Computed values

Within r²SCAN+D3(BJ)-ATM, the (100) surface of RbICl [P-1] (9.1 Å film) is found to have a VBM depth below vacuum of 5.5 eV.
Within r²SCAN, a neutral Zr-on-Pt antisite (next to 3 Se and 3 Te) in ZrPtSe2Te2 [P3m1] (36-atom cell, from the pure elements) (remark: doubtful: it includes the strain energy of another functional's geometry) is found to have a formation enthalpy of -1.4 eV.